DFT results

[HSE06] cubic AlGa₇As₈ (F4̄3m, No. 216), W_Ga, ordered compound, not a random alloy, Wyckoff site 4a, 4 × As at d_avg = 2.46 Å: emission width at 300 K (hole capture at charge 0) = 0.22 eV